Formula, Method, d(Rh)_min at the bottom of the step [angstrom], qB at the foot of the step [e], "Hirshfeld spin moment, absolute value, at the step's foot [μ_B]"
one Ni adatom at the triangular-microfaceted B step of the Rh(111) surface, PBEsol, 2.38, 0.15, 0.00